{"formula": "AlPt4Ti3", "sg": "Pmma, No. 51", "xc": "r²SCAN", "average Bader volume per Ti atom [Å^3]": 9.6, "average Bader volume per Pt atom [Å^3]": 21.6, "average Bader volume per Al atom [Å^3]": 6.5}
{"formula": "Cu3IrCa2Ge4", "sg": "P-4m2, No. 115", "xc": "r²SCAN", "lightness (L*)": 81, "CIELAB a*": 2, "CIELAB b*": 19, "CIE 1976 a,b chroma": 19}